DFT results

Formula, Symmetry, Case, Functional, Remark, Result
monoclinic SrCuInSe3, No. 11, -, GGA-PBEsol, -, polycrystalline shear modulus in the Voigt-Reuss-Hill approximation 25.36 GPa; Hill-averaged Young's modulus 64.61 GPa; Voigt-Reuss-Hill Poisson ratio ν_VRH 0.274; polycrystalline longitudinal elastic wave velocity vl 3.743 km s⁻¹; transverse wave speed cT in a polycrystalline solid 2.088 km s⁻¹
monoclinic ordered Mg0.25Zn0.75S0.875Se0.125, No. 8, "Cu_Zn center (site 1 of 6), sublattice concentration 1/12", HSE, "doubtful: a missing or small moment may come from starting with too little spin, or none", calculated width of the largest electronic gap close to EF 2.883 eV; calculated E_LUMO − E_HOMO 0.000 eV
monoclinic Sr2CdTeO6, No. 12, -, GGA-PBEsol, -, frequency of the lowest Γ-point optical mode (negative values denote imaginary frequencies) 71.97 cm-1
MoPt3, Pmmm, "(110) surface, 9.0 Å film", r²SCAN, -, calculated bandgap energy 0.00 eV
rhombohedral Cs3TeO3F3, No. 146, "Cl_O center, sublattice concentration 1/9", r2SCAN+D3(BJ)-ATM, -, net spin magnetic moment per cell 1 Bohr magnetons; maximum local spin moment 0.156 Bohr magnetons
monoclinic CaZnP, No. 12, "(110) facet, 14.9 Å thick", GGA-PBEsol, -, surface formation energy 1.15 J m⁻²
hexagonal MgLaSn, No. 194, "As_Sn center, sublattice concentration 1/12", SG4, doubtful: it includes the strain energy of another functional's geometry, ΔE_sub -0.34 eV
monoclinic MgB2F8, No. 12, -, HSE06+D3, doubtful, calculated minimum direct band gap 10.81 eV
orthorhombic K2MnI3Cl3, No. 42, -, r²SCAN, doubtful: the cell and its end members may not have kept one structure, "E_mix (ref. K2MnCl6 and K2MnI6, both Fm-3m) 18.59 meV/atom"
tetragonal NbPt8, No. 139, "(001) facet, 3.9 Å thick", rMS-RPBEl, doubtful: it includes the strain energy of another functional's geometry, surface formation energy 2.28 J m⁻²
cubic AuInSb, No. 216, -, r2SCAN+D3(BJ), -, DOS near EF (about ±0.4 eV) 0.488 states/eV per atom
tetragonal RbK2OsO4, No. 119, "(100) facet, 15.8 Å thick", r2SCAN+rVV10, -, maximum local spin moment 0.464 Bohr magnetons
cubic Hf3AuN, No. 221, -, HSE, -, Voigt-Reuss-Hill Poisson ratio ν_VRH 0.263; polycrystalline longitudinal elastic wave velocity vl 4.698 km s⁻¹; transverse wave speed cT in a polycrystalline solid 2.663 km s⁻¹; elastic Debye temperature θD 343.4 K
trigonal CdZn2Se2Te, No. 156, "(11-20) facet, 4.2 Å thick", GGA-PBEsol, -, surface formation energy 0.27 J m⁻²
PbI2, -, "Ag substituting for Pb in a sheet, 1 in 12", HSE, -, net spin magnetic moment per cell 1 Bohr magnetons
tetragonal YSi3, No. 139, "Mo_Y center (12-fold site), sublattice concentration 1/8", LDA, doubtful: it includes the strain energy of another functional's geometry, ΔE_sub 3.28 eV
rhombohedral thorium nitride fluoride, No. 166, "(10-10) facet, 6.9 Å thick", TASK, -, IP 3.74 eV
HfTiZnGa, I-4m2, "(100) surface, 8.2 Å film", TM, -, vacuum work function 4.05 eV
Cu3Au-type NbIr3, -, "Hf_Ir center, sublattice concentration 1/24", PET-OMat-S (machine-learned potential), -, ΔE_sub 0.36 eV
monoclinic Sc6SbS4, No. 11, "Pb_Sb center, sublattice concentration 1/4", GGA-PBEsol, -, ΔE_sub 1.03 eV
half-Heusler ZrPdGe, -, "Hf_Zr center, sublattice concentration 1/8", HSE, -, calculated width of the largest electronic gap close to EF 0.873 eV; calculated E_LUMO − E_HOMO 0.873 eV
Sc2CoNiGa10, P4/mmm, "neutral Ga vacancy (next to 7 Ga, 2 Ni and 2 Sc), 28-atom cell, from the pure elements", r²SCAN, -, energy of formation 0.92 eV
trigonal ordered Hf1.5Zr1.5C2N, No. 164, "C_N^{0} center, periodic cell with 36 atoms", r²SCAN, -, DOS near EF (about ±0.4 eV) 0.165 states/eV per atom
hexagonal BeY3CrS7, No. 173, "Cu_i^{0} center, 24-atom simulation cell, with respect to the elemental phases", GGA-PBEsol, not the ground state, energy of formation 0.53 eV
tetragonal MoNi8, No. 139, "H_i^{0} center, periodic cell with 27 atoms", GAM, -, DOS near EF (about ±0.4 eV) 1.224 states/eV per atom
orthorhombic MgSc3Pt2, No. 26, "Zr_Sc center (site 1 of 3), sublattice concentration 1/12", GGA-PBEsol, -, ΔE_sub 0.33 eV
Pd4Ni2Ge2Si, Amm2, "(010) surface, 5.4 Å film", r²SCAN, -, DOS near EF (about ±0.2 eV) 0.429 states/eV per atom
Co4Ni3, P63/m, "(0001) surface, 9.9 Å film", HSE, -, calculated bandgap energy 0.00 eV
rhombohedral Sc4PtAu2Zn, No. 166, "(11-20) facet, 4.7 Å thick", GGA-PBEsol, -, vacuum work function 3.68 eV
hexagonal YPd2Sb, No. 194, "(11-20) facet, 11.3 Å thick", HSE03, -, vacuum work function 4.06 eV
tetragonal TiWNiCu, No. 99, "Pt_Cu center, sublattice concentration 1/8", r²SCAN, -, DOS near EF (about ±0.4 eV) 0.740 states/eV per atom; near-EF spin polarization 10.83 %; maximum local spin moment 0.676 Bohr magnetons
tetragonal ZrIrGa5, No. 123, "Ir_Ga^{0} center (11-fold site), 28-atom simulation cell, with respect to the elemental phases", GGA-PBEsol, -, energy of formation 0.07 eV